Crystal; Space group; System; Functional; Middle eigenvalue of the elastic dipole P_ij [eV]; Largest principal component of the elastic dipole tensor P [eV]
Ir; Fm-3m; S off-centre on a vacant Ir site, 108-site supercell; r2SCAN; 4.5; 6.8